First-principles data

F on O's site next to N on O's site in HfO2 in Pca21 (charge +1, spin 1/2, on the O site with 3 Hf at a mean 2.10 Å and the O site with 3 Hf at a mean 2.10 Å, about C1 symmetry, nucleus: Hf with 1 N at 2.10 Å and 6 O at 2.13 to 2.22 Å, 2.1 Å from the atom with the most spin) was studied in PBEsol on HSE06 geometries (remark: the electron may be partly the host's own), where its Voronoi atomic spin population ρ equals 0.000 electrons.
The fluorine–sulfur complex (F(i)–S(C)) in 4H-SiC (4H polytype, charge 0, spin 1/2, on the hexagonal site of C, about Cs symmetry, nucleus: Si with 4 C at 1.87 to 1.89 Å, 3.12 Å from the atom with the most spin, mean of 2 alike) was studied in HSE06 (remark: probably depends on the cell's size), where its Voronoi atomic spin population ρ equals 0.016 electrons, its local s-channel spin population (PAW-sphere projection) equals 0.003 electrons, its integrated p spin density inside the atomic PAW sphere equals 0.004 electrons and its atomic d spin population ρd (PAW sphere) equals 0.002 electrons.